Computed values

With rev-vdW-DF2//r2SCAN+rVV10, we obtain for the reaction O-H* + HfCp2Cl2 → O-Hf(C5H5)2Cl* + HCl (HfCp2Cl2 = dichlorobis(cyclopentadienyl)hafnium) on OH-terminated amorphous HfO2 (6.7 OH nm⁻²) (1.19 nm² cell) (remark: not checked against measurements; one patch of a glass that a learned potential made) a reaction energy (from the separated reactants to the adsorbed products) of -0.58 eV, a reaction energy (from the separated reactants to the separated products) of -0.13 eV and a desorption energy of the gaseous product of 0.46 eV.
Calculations on the reaction Ge2H6 → GeH2(GeH3)* + H* (opening one of the surface's Si-O bonds) on dried a-SiO2 substrate with strained Si exposed at the surface and free OH at 1.4 groups/nm² (1.45 nm² cell) with rev-vdW-DF2//r2SCAN+rVV10 (remark: not checked against measurements; one patch of a glass that a learned potential made; the slab has a lower form) yield a reaction energy (from the separated reactants to the adsorbed products) of -0.95 eV.
Calculations on WF6* + H* → WF5* + HF* on Si-terminated tetragonal WSi2(112) with optB88-vdW//rev-vdW-DF2 (remark: this method puts whole depositions too far uphill) yield a reaction energy (each species adsorbed separately) of 0.93 eV.
With optB88-vdW//rev-vdW-DF2, we obtain for the reaction CH2CH(C)C(CCH)CHC* → CH2CHC(CCH)CHC* + C* on Ru(10-15) (remark: not checked against measurements) a reaction energy (each species adsorbed separately) of -0.98 eV.
With optB88-vdW//rev-vdW-DF2, we obtain for dissociation of adsorbed SiClF2 into SiClF* and F* on Si-terminated C54 TiSi2(111) (remark: not checked against measurements) a reaction energy (each species adsorbed separately) of 0.43 eV.
With RPBE//rev-vdW-DF2, we obtain for the reaction CH3OH* → CH3* + OH* on Mo(321) (remark: not checked against measurements) a reaction energy (each species adsorbed separately) of -2.26 eV.
With RPBE//rev-vdW-DF2, we obtain for the decomposition of surface-bound RhCl(CO) to surface-bound Rh(CO) and chlorine adatom on Rh(211) (remark: this method puts whole depositions too far uphill) a reaction energy (each species adsorbed separately) of -0.28 eV.
Calculations on the reaction Cu(hfac)(cod)* + H* → Cu(cod)* + Hhfac* on Cu(111) (Hhfac: hexafluoroacetylacetone (enol), cod: 1,5-cyclooctadiene, hfac: hexafluoroacetylacetonate) with rev-vdW-DF2 (remark: this method puts whole depositions too far uphill) yield a reaction energy (each species adsorbed separately) of -0.01 eV.